DFT results

## Zr3PbO8 in C222
HSE06 hybrid DFT results
cell volume per atom: 14.6 Å³/atom

## TaHfWMo in P4mm, fixed TaNbWMo cell
SCAN+rVV10 results
DOS within ~0.2 eV of E_F: 1.049 states/eV per atom
Fermi velocity averaged over the Fermi surface: 5.372 10⁵ m/s

## LiRuBi₂O₆ in R3
GGA-PBEsol results
remark: not the ground state; without LO-TO splitting
highest phonon wavenumber at q = 0 (without LO–TO splitting): 638 cm⁻¹

## Cu₂HgSnSTe₃ in Cm
SG4 results
formation energy per atom: -0.13 eV atom⁻¹